Computed values

Calculations on the neutral point defect O$_\text{i}$ in Ca6 O8 Pt1 (space group Fm$\bar{3}$m) (calculated in a cell of 30 atoms) with DFT (PBEsol) yield a median photon energy hν for optical transitions of 7.715 eV.
Calculations on hcp Co (space group P63/mmc) with PBEsol+SOC yield a magnetization M of 1.54 μB per atom. Experiment gives it a saturation moment per atom of 1.71 μB (298 K).
With DFT (r2SCAN), we obtain for B2 ThSe a unit-cell edge length a of 3.664 Å, a density of 10.50 g/cm³, an average nearest-neighbor distance of 3.173 Å and a shortest nearest-neighbor distance of 3.173 Å. When ThSe (NaCl type, Fm-3m) is measured, the density is 10.18 g/cm³ (X-ray density, X-ray diffraction).
Calculations on NbSe2 (space group P-6m2) with GFN1-xTB (tight binding) yield a DOS within ~0.4 eV of E$_{F}$ of 1.120 states/eV per atom.
With DFT (r2SCAN), we obtain for Hf4Zr3C7 (space group Cm) a DOS within ~0.4 eV of E$_{F}$ of 0.133 states/eV per atom.
Calculations on ordered In$_{0.5}$Al$_{0.5}$P$_{0.25}$Sb$_{0.5}$As$_{0.25}$ (space group Cmm2) with DFT (PBEsol) yield a G$_{Hill}$ of 28.43 GPa, a Hill-averaged Young's modulus of 73.17 GPa, a highest Γ-point phonon frequency of the simulation cell of 354.8 cm-1, an enthalpy of mixing ΔH$_{mix}$ from the Cmm2 end members In$_{2}$Al$_{2}$PAs$_{3}$ and In$_{2}$Al$_{2}$PSb$_{3}$ of 16.07 meV/atom, a Hill-averaged Poisson ratio of 0.287 and a calculated Vickers hardness (empirical relation) of 4.293 GPa.
With hybrid DFT (HSE06), we obtain for the (11$\bar{2}$0) C1 Nb1 Ti1 surface (space group R3m) (4.6 Å thick film) a theoretical VBM–CBM gap of 0.00 eV.
Calculations on the (001) Ca4 Ir1 Zn1 surface (space group C2/c) (8.2 Å thick film) with MACE-MPA-0 (machine-learned potential) yield a surface energy σ of 0.62 J/m².
Calculations on the point defect Pb$_\text{Bi}$ in Ba2 Bi1 (space group I4/mmm) (site fraction 1/10) with r2SCAN+SOC (remark: doubtful: the average over energy may be far from the value at the Fermi level itself, and can even change the other way) yield a DOS within ~0.4 eV of E$_{F}$ of 0.470 states/eV per atom.
Calculations on the (111) Al2 Hf6 N1 surface (space group Fm$\bar{3}$m) (5.0 Å thick film) with DFT (PBEsol) yield an E$_{vac}$ − E$_{F}$ of 4.29 eV.
With PBEsol+D3(BJ), we obtain for a neutral Sb-on-In antisite (site 3 of 6) in In2AsSb (space group Pm) (24-atom cell) a theoretical E$_{gap}$ (HOMO-LUMO) of 0.000 eV.
With DFT (r2SCAN), we obtain for the (110) Heusler MnFe$_{2}$Ge surface (6.0 Å thick film) a DOS within ~0.2 eV of E$_{F}$ of 0.831 states/eV per atom, a near-E$_{F}$ spin polarization of -32.47 % and a maximum spin magnetic moment on a single atom of 3.414 Bohr magnetons.